First-principles data

V2S in P4/nmm by DFT (r2SCAN) -> average volume per atom 14.8 Å³ per atom
Sn3O4F4 in P21/c by r²SCAN+rVV10 -> ΔHf -2.26 eV atom⁻¹
Ag4AlGa3Te8 in P-4, No. 81, point defect H_i by r²SCAN+rVV10, against HSE06's band edges -> donor level below the CBM 0.72 eV, EA − EV 0.70 eV, deepest defect level measured from the nearest band edge 0.70 eV, formation energy of H_i⁺ at the VBM 1.20 eV
Zr33PdAu11C30 in P-3 by DFT (r2SCAN) -> magnetization M 0.00 μB/atom
RbK3Sc36Zr16O8 in P-6m2 by DFT (r2SCAN) -> modulus of rigidity 43 GPa, elastic modulus (E) 107 GPa
CdMg2Te4Zn in I-4, No. 82, carriers: holes by HSE06 with spin-orbit coupling where it matters, averaged at 300 K, over all directions -> avg. mh* at the HSE06 level 0.69 m0
Ge2O6Pt in Pbcn, No. 60 by hybrid DFT (HSE06) -> calculated band gap 3.22 eV
Li2Mg3Ge2Se8 in P-4 by hybrid DFT (HSE06) -> calculated smallest valence-to-conduction band separation at the same k-point 2.65 eV, calculated fundamental gap including spin–orbit effects 2.52 eV
MoSi2TiZr2(1 1 1) surface in P-4m2, No. 115 by DFT (r2SCAN) -> specific surface energy 2.20 J m-2
HgS in Pnma, No. 62 by rev-vdW-DF2 -> ΔHf -0.14 eV atom⁻¹ [expt.: HgS (P3121): formation enthalpy -58.2 kJ/mol (298 K, red form)]
GePt2(0 0 1) surface in I4/mmm, No. 139 by DFT (r2SCAN) -> Ead (intact O2, r2SCAN) -0.18 eV
KTh2Ga2Ge2N2 in R-3m by r²SCAN+rVV10 (remark: the magnetic order is undecided) -> maximum on-site magnetic moment 0.07 μ_B, magnetisation μ0M 0.02 T, Fermi-level spin polarization magnitude 11 %